First-principles data

According to r²SCAN, MnN (manganese mononitride) in No. 194 has a V/N of 9.2 Å3/atom.

According to r²SCAN, Rh6 Sb4 Sc1 in No. 187 has a V/N of 17.8 Å3/atom.